First-principles data

When the (101) facet of Mg₃Rh₂Cu₂CdSb₄ (Pm) is calculated with DFT-r2SCAN (remark: on the Sb side of (101), next to Rh), the E_ads(dissociated H₂, adjacent fragments, r2SCAN) is 0.10 eV.